Relaxed structures from a DFT study of Mo on Al's site near the interface of amorphous Al2O3 on monolayer MoS2

They can include metastable forms and reference structures, such as a clean host or a free molecule. Learned potentials proposed many of the starting structures, and made any amorphous part.

A periodic cell (Al59H8Mo17O94S32, charge +1), relaxed in r2SCAN+rVV10:
210
Lattice="12.6898 0 0 0 10.9897 0 0 0 19.6064" pbc="T T T"
S 3.747 1.638 1.546
S 6.917 1.636 1.547
S 5.333 4.378 1.541
S 8.502 4.38 1.542
S 11.679 4.385 1.538
S 0.573 7.139 1.529
S 3.757 7.122 1.53
S 6.918 7.128 1.542
S 10.077 7.14 1.537
S 5.339 9.88 1.536
S 8.5 9.881 1.543
S 0.542 1.643 1.621
S 10.086 1.636 1.555
S 2.154 4.386 1.556
S 2.169 9.877 1.557
S 11.644 9.879 1.565
Mo 2.166 0.727 3.11
Mo 5.33 0.717 3.103
Mo 8.498 0.717 3.106
Mo 11.658 0.712 3.129
Mo 0.567 3.491 3.129
Mo 3.748 3.469 3.106
Mo 6.917 3.468 3.106
Mo 10.093 3.478 3.104
Mo 2.163 6.226 3.092
Mo 5.333 6.206 3.099
Mo 8.503 6.211 3.096
Mo 11.674 6.224 3.082
Mo 3.765 8.949 3.09
Mo 0.556 8.96 3.097
Mo 6.92 8.964 3.099
Mo 10.076 8.963 3.113
S 11.669 4.423 4.647
S 2.166 9.853 4.621
S 0.568 1.642 4.678
S 3.751 1.635 4.661
S 6.913 1.636 4.668
S 10.081 1.647 4.663
S 2.168 4.409 4.663
S 5.332 4.381 4.666
S 8.505 4.384 4.666
S 0.569 7.131 4.652
S 3.753 7.126 4.656
S 6.917 7.129 4.656
S 10.088 7.128 4.653
S 5.334 9.873 4.655
S 8.493 9.878 4.672
S 11.667 9.866 4.676
H 2.132 10.839 6.512
H 8.28 6.871 6.779
H 8.669 1.654 7.025
O 11.302 3.468 7.275
H 3.163 2.384 7.404
O 2.201 2.739 7.407
O 2.112 10.965 7.476
O 11.484 6.434 7.736
O 8.511 6.785 7.716
O 10.308 9.093 7.736
O 12.158 0.655 7.837
O 9.219 1.553 7.805
O 0.376 8.856 7.8
O 4.682 2.186 7.855
Al 10.964 1.991 8.034
O 1.005 5.372 8.048
O 2.523 7.738 8.032
O 5.197 10.143 7.983
O 6.764 4.496 8.062
O 3.97 5 8.1
Al 1.137 1.462 8.219
Al 11.972 4.72 8.224
Al 0.407 7.089 8.237
Al 10.11 7.468 8.238
Al 11.699 9.921 8.263
Al 5.277 3.731 8.436
Al 2.342 4.272 8.368
Al 1.944 9.438 8.363
O 5.833 7.203 8.475
Al 5.296 0.749 8.647
Al 7.183 6.015 8.671
Mo 3.888 6.929 8.919
Al 5.682 8.9 9.053
O 6.828 1.338 9.312
O 0.354 2.811 9.254
Al 8.618 1.564 9.528
O 2.144 1.168 9.644
O 10.564 1.98 9.794
O 11.495 4.726 9.935
O 10.022 7.16 9.953
O 0.101 7.294 9.984
O 2.678 3.884 10.053
O 1.886 9.685 10.103
O 11.853 9.94 10.055
O 4.33 8.48 10.212
O 9.232 0.05 10.255
O 5.288 3.577 10.266
O 6.768 9.424 10.294
O 4.702 0.434 10.398
O 7.515 6.208 10.414
Al 1.66 2.584 10.591
Al 11.748 3.062 10.716
O 3.587 6.272 10.702
Al 2.949 0.137 10.802
O 8.088 2.745 10.765
Al 11.444 6.3 10.792
Al 10.964 0.277 10.861
Al 6.325 2.186 10.909
Al 0.385 8.818 10.922
Al 3.977 4.532 11.144
Al 8.123 10.1 11.184
O 12.366 1.226 11.411
Al 8.878 7.12 11.384
Al 5.543 10.188 11.548
Al 3.364 7.925 11.682
O 0.56 3.323 11.825
Al 6.764 5.678 11.914
O 9.084 8.819 11.888
O 6.998 0.293 11.993
O 2.531 1.626 12.059
O 10.602 3.47 12.133
O 1.645 8.04 12.1
Al 8.867 3.208 12.238
O 10.161 6.161 12.158
O 3.607 10.066 12.161
O 12.526 5.721 12.287
O 5.218 5.09 12.441
O 11.949 8.392 12.356
O 5.835 2.345 12.649
O 2.894 4.308 12.609
O 10.526 10.795 12.594
O 7.646 4.362 12.77
O 5.922 9.101 12.838
Al 0.663 1.617 12.858
O 7.701 6.847 12.855
Al 1.035 4.466 13.119
Al 10.97 4.917 13.145
Al 10.468 9.084 13.054
Al 0.461 7.176 13.159
O 3.97 7.271 13.244
O 8.809 1.814 13.286
Al 7.081 1.218 13.65
Al 3.204 2.695 13.604
O 1.321 0.033 13.656
Al 3.063 10.756 13.693
Al 10.303 1.05 13.796
Al 6.052 3.812 13.809
Al 3.542 5.625 13.873
O 11.987 1.565 14.133
O 1.474 2.847 14.13
O 1.651 5.919 14.057
Al 4.981 8.452 14.082
Al 8.123 5.727 14.17
O 12.222 4.375 14.364
O 9.635 4.746 14.354
O 3.754 1.198 14.498
O 4.315 3.848 14.535
O 9.511 8.613 14.549
O 12.144 7.155 14.723
O 3.715 9.539 14.825
O 7.092 10.788 14.795
O 6.858 2.564 14.861
O 6.579 5.24 14.874
Al 7.742 9.066 14.995
O 11.72 9.782 15.033
Al 0.291 10.963 15.078
O 9.809 0.448 15.33
Al 12.611 2.824 15.416
O 6.147 8.261 15.387
O 3.82 5.995 15.631
Al 0.048 5.636 15.733
O 8.493 6.587 15.771
Al 10.158 7.146 15.862
Al 12.604 8.381 16.028
Al 9.906 4.339 16.093
O 1.242 9.594 16.073
Al 10.176 9.854 16.18
O 0.576 1.283 16.261
Al 4.131 1.378 16.262
O 10.83 2.834 16.302
Al 4.305 4.397 16.376
Al 2.956 9.535 16.409
O 0.685 4.109 16.532
O 11.013 5.668 16.45
Al 6.996 2.735 16.63
Al 7.066 5.468 16.638
O 8.376 9.627 16.592
Al 7.13 0.015 16.668
O 3.333 2.879 16.709
O 1.035 6.958 16.654
O 5.76 1.262 16.827
Al 9.876 1.425 16.787
O 8.324 4.118 16.824
Al 2.763 6.628 16.919
O 10.977 8.343 16.862
O 3.092 0.168 17.138
O 5.862 4.063 17.067
Al 5.608 8.077 17.092
O 8.169 1.446 17.207
O 3.711 8.155 17.219
O 10.641 0.05 17.605
Al 2.033 3.724 17.557
O 5.988 9.769 17.627
Al 1.474 0.771 17.666
O 6.319 6.665 17.655
O 3.014 5.135 17.814
H 11.446 10.907 18.147
H 5.407 10.219 18.251
O 1.624 2.33 18.583
O 0.456 10.743 18.604
H 0.74 10.089 19.244
H 1.085 2.325 19.398

A periodic cell (Al59H8Mo17O94S32, charge +3), relaxed in r2SCAN+rVV10:
210
Lattice="12.6898 0 0 0 10.9897 0 0 0 19.6064" pbc="T T T"
S 3.397 1.792 1.498
S 6.562 1.794 1.49
S 9.728 1.791 1.509
S 1.79 4.539 1.503
S 4.974 4.539 1.492
S 8.141 4.539 1.489
S 11.317 4.542 1.491
S 0.213 7.295 1.48
S 3.398 7.28 1.488
S 6.556 7.286 1.496
S 9.721 7.298 1.491
S 1.823 10.03 1.529
S 4.984 10.029 1.494
S 8.142 10.035 1.498
S 11.291 10.043 1.514
S 0.177 1.797 1.58
Mo 4.981 0.875 3.05
Mo 1.802 6.38 3.044
Mo 8.14 6.369 3.046
Mo 11.317 6.378 3.036
Mo 1.811 0.887 3.063
Mo 8.137 0.876 3.057
Mo 11.299 0.869 3.088
Mo 0.204 3.647 3.081
Mo 3.39 3.625 3.054
Mo 6.558 3.623 3.053
Mo 9.729 3.636 3.054
Mo 4.975 6.365 3.055
Mo 0.196 9.116 3.05
Mo 3.408 9.102 3.054
Mo 6.565 9.116 3.058
Mo 9.723 9.124 3.064
S 0.217 1.803 4.634
S 3.405 1.791 4.6
S 6.556 1.793 4.613
S 9.71 1.808 4.618
S 4.973 4.535 4.617
S 8.141 4.543 4.611
S 1.806 4.558 4.616
S 11.303 4.574 4.603
S 0.213 7.286 4.601
S 3.388 7.278 4.613
S 6.56 7.282 4.615
S 9.731 7.285 4.598
S 1.798 10.019 4.574
S 4.98 10.034 4.614
S 8.139 10.037 4.623
S 11.312 10.026 4.627
H 2.227 10.628 6.495
H 8.644 6.906 6.717
H 9.315 1.838 7.055
H 3.472 2.455 7.315
O 11.531 3.52 7.349
O 2.505 2.738 7.396
O 2.485 10.892 7.403
O 8.719 6.906 7.687
O 10.803 9.186 7.701
O 12.586 0.656 7.846
O 4.934 2.049 7.809
O 11.677 6.598 7.753
O 9.679 1.627 7.925
O 1.026 8.812 7.972
Al 1.585 1.336 8.129
O 6.868 4.503 8.123
Al 11.476 2.045 8.21
Al 12.036 4.906 8.165
O 1.152 5.415 8.189
O 3.371 7.697 8.213
Al 12.248 9.91 8.237
Al 10.316 7.65 8.26
Al 0.603 7.131 8.384
Al 2.764 9.423 8.45
O 4.792 9.959 8.405
Al 5.539 3.519 8.517
O 4.071 4.883 8.506
Al 2.133 4.01 8.627
Al 7.406 6.042 8.599
O 5.965 7.166 8.583
Al 5.364 0.637 8.736
O 0.734 2.793 9.111
O 7.029 0.974 9.221
Mo 4.173 6.543 9.328
Al 5.823 8.801 9.258
Al 8.736 1.424 9.427
O 2.487 1.036 9.644
O 11.569 4.916 9.893
O 11.096 1.987 9.991
O 10.175 7.407 9.984
O 12.207 9.972 10.031
O 0.269 7.33 10.104
O 9.561 0.064 10.207
O 5.435 3.039 10.266
O 2.721 3.703 10.287
O 7.879 6.192 10.285
O 2.43 9.5 10.273
O 7.04 9.341 10.367
O 5.03 0.369 10.619
O 2.929 6.599 10.569
O 4.756 8.23 10.562
Al 1.615 2.265 10.67
O 8.168 2.55 10.699
Al 11.711 3.434 10.813
O 5.255 5.545 10.819
Al 11.373 0.335 10.861
Al 11.495 6.508 10.885
Al 3.247 0.13 10.95
Al 6.465 1.74 11.027
Al 0.542 8.863 11.004
Al 4.242 4.06 11.063
Al 8.433 10.151 11.145
O 0.363 0.929 11.414
Al 8.945 7.238 11.375
Al 6.83 5.681 11.587
Al 3.296 8.198 11.658
Al 5.844 9.979 11.738
O 0.533 3.285 11.803
O 7.231 0.219 12.026
O 9.203 8.884 12.023
O 2.781 1.565 12.137
O 10.519 3.61 12.117
Al 8.792 3.222 12.177
O 10.136 6.244 12.173
O 12.442 5.67 12.318
O 11.94 8.28 12.284
O 3.874 9.978 12.324
O 1.66 8.271 12.358
O 10.781 10.854 12.541
O 7.398 4.31 12.609
O 7.607 6.81 12.709
O 5.972 2.174 12.796
O 3.829 4.25 12.753
Al 0.867 1.547 12.994
Al 0.497 7.134 13.136
O 4.115 7.24 13.102
O 8.902 1.837 13.238
Al 0.854 4.386 13.174
Al 10.864 5.015 13.196
O 6.261 9.083 13.185
Al 10.633 9.133 13.178
Al 10.39 1.076 13.746
Al 3.449 2.595 13.677
O 1.759 5.825 13.669
O 1.413 0.001 13.794
Al 7.254 1.188 13.768
Al 3.498 5.729 13.788
Al 3.124 10.635 13.806
O 1.67 2.935 14.007
Al 6.157 3.585 14.032
O 12.053 1.64 14.086
Al 7.962 5.776 14.106
Al 4.995 8.377 14.14
O 9.456 4.735 14.291
O 12.154 4.348 14.415
O 3.785 1.04 14.591
O 9.463 8.561 14.579
O 12.272 7.05 14.692
O 6.461 5.189 14.815
O 11.695 9.692 14.846
O 4.563 3.376 14.859
Al 7.568 9.1 14.855
O 3.656 9.35 14.887
O 7.035 10.837 14.889
O 7.178 2.531 14.996
Al 0.307 10.835 15.132
O 9.801 0.42 15.237
Al 12.443 2.769 15.528
O 6.078 8.207 15.497
O 3.682 5.785 15.556
O 8.308 6.527 15.757
Al 12.556 5.576 15.866
Al 9.733 4.316 16.044
Al 9.898 7.185 15.957
Al 12.567 8.262 16.002
O 1.169 9.485 16.096
Al 10.089 9.807 16.098
O 0.496 1.225 16.26
Al 4.109 1.344 16.329
O 10.702 2.816 16.251
Al 4.233 4.234 16.443
O 10.821 5.68 16.398
Al 2.894 9.445 16.481
O 8.315 9.568 16.532
O 0.556 4.046 16.596
Al 6.959 5.417 16.671
O 0.977 6.829 16.682
Al 9.816 1.356 16.753
Al 6.989 2.68 16.776
O 3.195 2.763 16.836
O 10.942 8.319 16.797
Al 7.088 10.944 16.755
O 5.745 1.245 16.898
O 8.249 4.115 16.916
Al 2.72 6.516 16.917
O 5.818 4.012 17.129
O 3.021 0.094 17.159
O 3.649 8.034 17.239
Al 5.559 8.032 17.19
O 8.162 1.364 17.302
O 10.646 10.971 17.479
Al 1.924 3.673 17.641
Al 1.419 0.75 17.695
O 6.229 6.591 17.714
O 5.941 9.722 17.715
O 2.974 5.049 17.823
H 11.431 10.817 18.058
H 5.464 10.13 18.451
O 0.347 10.676 18.523
O 1.443 2.289 18.633
H 0.582 10.116 19.266
H 0.827 2.272 19.4

A periodic cell (Al59H8Mo17O94S32, charge +1, net moment 2 μB), relaxed in r2SCAN+rVV10:
210
Lattice="12.6898 0 0 0 10.9897 0 0 0 19.6064" pbc="T T T"
S 3.486 1.737 1.513
S 6.654 1.738 1.511
S 9.82 1.735 1.526
S 1.883 4.484 1.524
S 5.066 4.481 1.51
S 8.234 4.483 1.509
S 11.412 4.483 1.507
S 0.307 7.236 1.493
S 3.491 7.223 1.502
S 6.651 7.23 1.512
S 9.814 7.242 1.508
S 1.913 9.974 1.534
S 5.076 9.975 1.51
S 8.235 9.98 1.516
S 11.379 9.986 1.53
S 0.269 1.742 1.599
Mo 1.902 0.829 3.077
Mo 5.069 0.82 3.067
Mo 8.23 0.82 3.076
Mo 11.391 0.813 3.105
Mo 0.298 3.591 3.101
Mo 3.482 3.568 3.072
Mo 6.649 3.567 3.073
Mo 9.824 3.578 3.071
Mo 1.897 6.324 3.06
Mo 5.067 6.309 3.07
Mo 8.234 6.313 3.065
Mo 11.412 6.321 3.051
Mo 3.499 9.046 3.066
Mo 0.289 9.059 3.06
Mo 6.656 9.06 3.074
Mo 9.815 9.068 3.083
S 3.493 1.733 4.621
S 6.646 1.737 4.633
S 9.807 1.751 4.637
S 1.9 4.504 4.636
S 5.064 4.48 4.635
S 8.235 4.485 4.631
S 11.398 4.518 4.622
S 0.306 7.232 4.616
S 3.482 7.223 4.629
S 6.651 7.226 4.631
S 9.829 7.229 4.615
S 1.888 9.957 4.584
S 5.069 9.978 4.63
S 8.231 9.98 4.643
S 11.408 9.967 4.645
S 0.309 1.745 4.652
H 2.153 10.625 6.538
H 8.695 6.748 6.725
H 9.309 2.192 7.175
H 3.405 2.387 7.33
O 2.433 2.688 7.388
O 11.471 3.602 7.379
O 2.437 10.899 7.428
O 8.772 6.778 7.69
O 10.647 9.209 7.675
O 12.486 0.677 7.837
O 4.878 2.033 7.784
O 11.793 6.666 7.756
O 0.852 8.935 7.933
O 9.647 1.741 7.956
O 6.822 4.457 8.131
Al 1.504 1.325 8.153
Al 12.09 4.973 8.179
O 1.169 5.364 8.175
Al 10.36 7.616 8.23
Al 12.096 9.932 8.231
Al 11.498 2.136 8.279
O 2.834 7.59 8.294
O 4.749 9.923 8.343
Al 0.889 7.17 8.388
Al 5.402 3.559 8.508
O 3.984 4.764 8.456
O 5.977 7.161 8.535
Al 2.606 9.374 8.454
Al 2.268 4.057 8.584
Al 7.359 6.011 8.589
Al 5.295 0.61 8.703
O 0.621 2.752 9.115
O 6.962 0.969 9.199
Al 5.772 8.767 9.202
Al 8.655 1.451 9.408
Mo 4.131 6.578 9.418
O 2.426 1.048 9.657
O 11.584 4.95 9.905
O 11.044 2.015 10.047
O 10.2 7.413 9.96
O 12.108 9.978 10.032
O 0.331 7.359 10.099
O 9.501 0.105 10.198
O 5.314 3.029 10.265
O 2.616 3.698 10.308
O 7.905 6.158 10.267
O 7.023 9.324 10.284
O 2.318 9.536 10.292
O 4.958 0.353 10.578
O 4.737 8.411 10.635
Al 1.549 2.276 10.652
O 8.081 2.567 10.68
Al 11.69 3.467 10.817
Al 3.187 0.125 10.949
Al 11.319 0.353 10.859
O 5.292 5.523 10.884
O 2.977 6.529 10.857
Al 11.54 6.557 10.855
Al 6.357 1.736 10.99
Al 4.15 4.157 11.02
Al 0.548 8.913 10.974
Al 8.354 10.162 11.086
Al 8.954 7.236 11.319
O 0.319 0.912 11.426
Al 6.853 5.666 11.574
Al 5.748 9.866 11.637
Al 3.247 8.152 11.686
O 0.481 3.267 11.844
O 7.145 0.204 11.983
O 9.158 8.899 11.96
Al 8.764 3.203 12.137
O 10.478 3.642 12.112
O 2.719 1.565 12.166
O 10.152 6.292 12.169
O 12.449 5.687 12.315
O 11.911 8.289 12.254
O 3.819 10.007 12.347
O 1.62 8.337 12.416
O 10.749 10.851 12.545
O 7.426 4.316 12.64
O 3.727 4.261 12.747
O 7.623 6.812 12.689
O 5.937 2.193 12.781
Al 0.843 1.562 12.983
Al 0.469 7.171 13.128
Al 10.573 9.124 13.097
O 8.874 1.817 13.197
Al 0.849 4.413 13.168
Al 10.852 5.044 13.173
O 4.083 7.285 13.174
O 6.249 9.084 13.159
Al 10.364 1.08 13.734
Al 7.207 1.176 13.7
Al 3.416 2.626 13.656
O 1.706 5.86 13.748
O 1.379 0.031 13.826
Al 3.455 5.757 13.764
Al 3.087 10.68 13.798
O 1.626 2.954 14.044
Al 6.16 3.592 14.006
O 12.027 1.641 14.099
Al 7.963 5.775 14.079
Al 4.967 8.442 14.137
O 9.474 4.777 14.305
O 12.134 4.374 14.408
O 9.455 8.588 14.537
O 3.751 1.08 14.596
O 12.212 7.088 14.685
O 4.564 3.394 14.837
O 6.469 5.192 14.815
Al 7.543 9.11 14.797
O 3.647 9.42 14.911
O 11.685 9.723 14.888
O 7.013 10.85 14.859
O 7.172 2.524 14.967
O 9.782 0.445 15.234
Al 0.274 10.888 15.151
Al 12.461 2.806 15.497
O 3.673 5.791 15.548
O 6.061 8.236 15.483
O 8.307 6.557 15.735
Al 12.555 5.611 15.834
Al 9.913 7.193 15.901
Al 9.748 4.338 16.039
Al 12.54 8.311 15.983
O 1.145 9.536 16.149
Al 10.075 9.822 16.068
O 0.487 1.273 16.282
Al 4.101 1.378 16.314
O 10.709 2.838 16.256
Al 4.247 4.259 16.406
O 10.828 5.7 16.41
Al 2.877 9.486 16.487
O 8.3 9.586 16.494
O 0.557 4.087 16.585
Al 6.966 5.443 16.643
O 0.97 6.873 16.648
Al 9.811 1.381 16.738
Al 6.988 2.697 16.739
Al 7.084 10.961 16.712
O 3.204 2.805 16.835
O 10.911 8.333 16.791
O 5.739 1.263 16.882
O 8.252 4.133 16.898
Al 2.711 6.543 16.887
O 5.822 4.032 17.117
O 3.019 0.133 17.181
O 3.639 8.063 17.231
Al 5.552 8.055 17.167
O 8.154 1.382 17.287
O 10.631 0.001 17.474
Al 1.927 3.72 17.621
Al 1.418 0.793 17.701
O 6.228 6.614 17.693
O 5.942 9.743 17.701
O 2.957 5.099 17.834
H 11.407 10.846 18.06
H 5.44 10.174 18.405
O 1.462 2.342 18.634
O 0.349 10.765 18.59
H 0.61 10.114 19.244
H 0.856 2.321 19.404

A periodic cell (Al59H8Mo17O94S32, charge +3), relaxed in HSE06+D3(BJ):
210
Lattice="12.6898 0 0 0 10.9897 0 0 0 19.6064" pbc="T T T"
S 3.388 1.818 1.535
S 6.553 1.818 1.527
S 9.72 1.816 1.547
S 1.782 4.565 1.543
S 4.964 4.562 1.529
S 8.133 4.562 1.528
S 11.308 4.566 1.533
S 0.203 7.317 1.524
S 3.387 7.303 1.527
S 6.547 7.308 1.532
S 9.713 7.32 1.532
S 4.975 10.052 1.528
S 8.135 10.058 1.535
S 0.174 1.827 1.606
S 1.808 10.054 1.565
S 11.285 10.066 1.552
Mo 1.801 0.912 3.078
Mo 4.97 0.898 3.064
Mo 8.128 0.899 3.073
Mo 11.293 0.895 3.102
Mo 3.38 3.649 3.072
Mo 6.548 3.647 3.07
Mo 0.196 3.67 3.099
Mo 9.72 3.658 3.074
Mo 1.793 6.404 3.065
Mo 4.964 6.388 3.072
Mo 8.13 6.391 3.065
Mo 11.308 6.4 3.061
Mo 0.188 9.14 3.072
Mo 3.397 9.127 3.07
Mo 6.555 9.139 3.073
Mo 9.714 9.148 3.083
S 0.209 1.826 4.626
S 3.396 1.815 4.596
S 6.545 1.815 4.608
S 9.701 1.828 4.615
S 1.798 4.58 4.614
S 4.963 4.559 4.613
S 8.13 4.565 4.609
S 11.295 4.594 4.605
S 0.204 7.31 4.603
S 3.38 7.304 4.61
S 6.549 7.306 4.61
S 9.719 7.308 4.598
S 1.792 10.047 4.573
S 4.971 10.058 4.607
S 8.128 10.06 4.619
S 11.303 10.052 4.624
H 2.223 10.614 6.516
H 8.656 6.907 6.724
H 9.316 1.814 7.064
H 3.477 2.445 7.355
O 2.513 2.722 7.424
O 11.545 3.498 7.361
O 2.47 10.871 7.423
O 8.727 6.902 7.69
O 10.831 9.158 7.719
O 4.946 2.052 7.834
O 11.684 6.57 7.761
O 12.589 0.642 7.865
O 9.679 1.617 7.934
O 1.036 8.786 7.998
Al 1.585 1.324 8.149
O 6.868 4.512 8.128
Al 11.475 2.027 8.215
Al 12.047 4.882 8.175
O 1.156 5.397 8.203
O 3.396 7.691 8.226
Al 10.33 7.628 8.267
Al 12.265 9.892 8.257
Al 0.599 7.109 8.398
O 4.798 9.97 8.419
Al 5.551 3.522 8.533
O 4.086 4.895 8.538
Al 2.768 9.41 8.468
Al 2.129 3.993 8.648
Al 7.406 6.048 8.601
O 5.968 7.17 8.599
Al 5.374 0.642 8.759
O 0.737 2.783 9.129
O 7.037 0.982 9.243
Mo 4.178 6.547 9.337
Al 5.814 8.802 9.268
Al 8.749 1.42 9.444
O 2.483 1.023 9.658
O 11.575 4.89 9.896
O 11.094 1.97 9.992
O 10.182 7.38 9.985
O 12.221 9.965 10.047
O 0.26 7.309 10.113
O 9.564 0.052 10.212
O 5.45 3.046 10.277
O 2.731 3.686 10.295
O 7.885 6.189 10.282
O 2.442 9.493 10.282
O 7.025 9.353 10.372
O 5.032 0.374 10.632
O 2.942 6.586 10.556
O 4.748 8.211 10.557
Al 1.621 2.253 10.682
O 8.185 2.55 10.707
Al 11.726 3.41 10.811
O 5.26 5.549 10.83
Al 11.379 0.326 10.865
Al 11.492 6.476 10.881
Al 3.252 0.121 10.953
Al 6.485 1.75 11.028
Al 0.527 8.836 11.011
Al 4.25 4.066 11.059
Al 8.431 10.143 11.143
O 0.355 0.938 11.419
Al 8.954 7.222 11.375
Al 6.838 5.676 11.58
Al 3.291 8.205 11.652
Al 5.853 10 11.738
O 0.543 3.281 11.803
O 7.245 0.221 12.025
O 9.207 8.872 12.007
O 2.778 1.548 12.143
O 10.532 3.594 12.11
Al 8.806 3.22 12.186
O 10.142 6.225 12.17
O 12.441 5.654 12.313
O 1.654 8.253 12.345
O 11.939 8.27 12.287
O 3.876 9.975 12.323
O 10.782 10.843 12.536
O 7.412 4.31 12.602
O 3.825 4.246 12.745
O 7.617 6.8 12.698
O 5.994 2.174 12.786
Al 0.868 1.545 12.995
Al 0.492 7.117 13.123
O 4.103 7.247 13.098
O 8.916 1.831 13.236
Al 0.855 4.376 13.17
Al 10.872 4.996 13.185
O 6.262 9.086 13.169
Al 10.631 9.126 13.167
Al 10.398 1.064 13.737
Al 3.442 2.597 13.67
O 1.755 5.817 13.654
Al 7.268 1.19 13.755
Al 3.492 5.729 13.767
Al 3.12 10.648 13.792
O 1.41 10.988 13.79
O 1.669 2.93 13.999
Al 6.16 3.574 14.02
O 12.054 1.632 14.08
Al 7.967 5.749 14.079
Al 4.986 8.393 14.115
O 9.46 4.71 14.268
O 12.155 4.337 14.405
O 3.785 1.045 14.577
O 9.461 8.562 14.559
O 12.264 7.038 14.674
O 4.567 3.368 14.84
O 6.466 5.176 14.793
Al 7.563 9.101 14.832
O 11.697 9.684 14.832
O 3.653 9.363 14.869
O 7.038 10.836 14.865
O 7.183 2.525 14.979
Al 0.303 10.829 15.123
O 9.805 0.408 15.221
Al 12.432 2.76 15.519
O 3.677 5.769 15.531
O 6.072 8.213 15.466
O 8.32 6.508 15.718
Al 12.551 5.567 15.847
Al 9.903 7.174 15.914
Al 9.728 4.309 16.021
Al 12.561 8.253 15.976
O 1.161 9.477 16.083
Al 10.083 9.794 16.075
O 0.49 1.219 16.248
O 10.693 2.805 16.235
Al 4.108 1.339 16.311
Al 4.234 4.228 16.418
O 10.817 5.67 16.37
Al 2.886 9.443 16.457
O 8.309 9.566 16.503
O 0.547 4.036 16.581
Al 6.959 5.406 16.637
Al 9.81 1.343 16.731
O 0.975 6.819 16.651
Al 7.085 10.94 16.725
Al 6.987 2.673 16.752
O 3.198 2.758 16.814
O 10.935 8.305 16.767
O 5.744 1.238 16.874
O 8.246 4.108 16.893
Al 2.716 6.506 16.883
O 3.011 0.091 17.134
O 5.818 4.005 17.103
O 3.643 8.025 17.2
Al 5.556 8.026 17.152
O 8.158 1.356 17.277
O 10.641 10.959 17.457
Al 1.923 3.664 17.611
Al 1.415 0.748 17.68
O 6.229 6.586 17.665
O 5.941 9.709 17.689
O 2.965 5.041 17.79
H 11.419 10.814 18.038
H 5.5 10.097 18.451
O 0.352 10.683 18.521
O 1.45 2.288 18.618
H 0.596 10.168 19.289
H 0.849 2.276 19.388
